Simulation summary

Compound; Symmetry; Case; Functional; Remark; Result
Si(100)-(2×1) with two H per dimer, one on each dimer atom; -; Si3H8 adsorbed, 1.18 nm² periodic slab, gas held at 10 Pa; transition-state theory on ωB97M-V//r2SCAN+rVV10; not checked against measurements; log10 of the equilibrium fractional coverage by the intact molecule at 250 °C, ignoring reactions -7.7
amorphous InGaZnO4; -; "O atom (neighbours Zn at 1.86 Å (which has 3 O), In at 2.04 Å (5 O), In at 2.10 Å (5 O); 3.3 Å from the defect) at an O vacancy (charge +2; the missing O was bonded to 2 In and 1 Ga; nearest metals In at 2.3 Å, Ga at 2.9 Å, In at 3.0 Å, Ga at 3.7 Å and Ga at 3.8 Å), 1 eV broadening, energy scale calibrated to ZnO's measured peak"; r2SCAN with half a core hole; "not checked against measurements; a learned potential made the glass"; "oxygen K-edge photoabsorption cross section at peak 1 of 4 0.85 Mb; maximum cross-section σ_max of O K-edge absorption peak 2 of 4 0.88 Mb; photoabsorption cross-section σ at the 3rd of 4 O K-edge peaks 0.95 Mb; maximum cross-section of the 4th of 4 peaks in the O K-edge absorption spectrum 0.46 Mb"
the gas-phase reaction SiCl(OiPr)3 → SiCl(OiPr)2 + OiPr; -; -; a collision-limit estimate on ωB97M(2)//PBE0-D3(BJ); not checked against measurements; "upper-limit estimate of log10(k∞ / s⁻¹) at T = 200 °C -37.0; upper-limit estimate of log10(k∞ / s⁻¹) at T = 300 °C -26.8; upper-limit estimate of log10(k∞ / s⁻¹) at T = 400 °C -19.7"
interstitial B at the Σ5 (310)[001] symmetric tilt grain boundary in fluorite CoSi2; -; 1.12 solute atoms/nm²; PBEsol + Landauer transport; "the same calculation in r2SCAN missed its lab check on pure metals' clean boundaries; a lower structure may exist; may not be converged"; "impurity-induced excess boundary resistance (resistance × area) 0.38 fΩ m²; RA product 2.61 fΩ m²; average reflection probability R 67.8 %; Landauer G/A 0.2602 ×10¹⁵ S/m²"
isolated neutral Cl–Pb atom pair; -; lowest state found, referenced to the free atoms; scalar-relativistic MP2; "not checked against measurements; lacks spin-orbit coupling, which matters here"; "interatomic potential energy U(r) at r = 1 Å 166.8 eV; interatomic potential energy U(r) at r = 1.1 Å 110.4 eV; interatomic potential energy U(r) at r = 1.2 Å 73.74 eV; interatomic potential energy U(r) at r = 1.3 Å 49.03 eV; interatomic potential energy U(r) at r = 1.4 Å 32.02 eV; interatomic potential energy U(r) at r = 1.5 Å 20.24 eV"
HCO* → CH* + O* on N/Ti-terminated TiN(100); -; -; harmonic transition-state theory on r2SCAN+rVV10//rev-vdW-DF2; the same calculation in rev-vdW-DF2 missed its lab check on barriers; "log10 k_fwd (s⁻¹) at 200 °C 5.4; log10 k_fwd (s⁻¹) at 300 °C 6.6; log10 k_fwd (s⁻¹) at 400 °C 7.6; 300 °C reverse rate constant per site at unit coverages, log10(k/s⁻¹) 3.5"
tetragonal (P42/nmc) ZrO2 with La on 6.25% of the cation sites, Ce on 3.12% of the cation sites and compensating vacancies on 1.56% of the O sites; -; stress-free, one quasi-random Zr29La2CeO63 cell; r2SCAN; not checked against measurements; computed band gap (counting any defect levels) 2.5 eV
Zr (zirconium); P6_3/mmc, #194; 1/3[-12-10](10-10) slip; RPBE on r2SCAN geometries; not checked against measurements; unstable stacking fault energy γ_usf with relaxation only normal to the slip plane 225 mJ/m²